Simulation summary

Crystal, System, Functional, Remark, Result
"hydroxylated m-HfO2(-111) (2.3 terminal OH/nm², 2.3 bridging OH/nm²)", "bis(ethylcyclopentadienyl)ruthenium adsorbed on a full inhibitor layer of aniline (bound by aniline + OH* → C6H6N* + H2O; 4.6 per nm²), 1.31 nm² cell", transition-state theory on ωB97M-V//r2SCAN+rVV10, not checked against measurements; with estimated vibrations, log10 of the first-order rate constant for molecular desorption in s⁻¹ at 150 °C 10.8; log10 of the first-order rate constant for molecular desorption in s⁻¹ at 250 °C 12.3
clean (100) surface of TiN, "Mo(CO)6 adsorbed on a full inhibitor layer of 1-hexyne (bound by BuCCH → C6H9* + ½ H2; 5.6 per nm²), 1.78 nm² cell", transition-state theory on optB88-vdW//r2SCAN+rVV10, not checked against measurements; its electronic state is in doubt; with estimated vibrations, log10 of the first-order rate constant for molecular desorption in s⁻¹ at 150 °C 12.4
"methylated amorphous SiO2 (a model of SiOCH), with 2.8 Si-CH3 and 1.4 OH per nm², carrying the product of O-H* + Mo(C6H6)2 → O-Mo(C6H6)(C6H6·H)*", "H2 adsorbed, 1.45 nm² cell", transition-state theory on rev-vdW-DF2//r2SCAN+rVV10, not checked against measurements; one patch of a glass that a learned potential made; the slab may have a lower form, log10 of the first-order rate constant for molecular desorption in s⁻¹ at 150 °C 12.8; log10 of the first-order rate constant for molecular desorption in s⁻¹ at 250 °C 12.8; log10 of the first-order rate constant for molecular desorption in s⁻¹ at 350 °C 12.7; log10 of the first-order rate constant for molecular desorption in s⁻¹ at 450 °C 12.7